According to DD-r2SCANH, monoclinic C₂₂H₁₆N₂ (P2₁/c) has a computed band gap of 3.77 eV.
At the HSE06+D3(BJ) level, Hf4Au4BiSb3 (Fmm2) shows a computed band gap of 0.00 eV.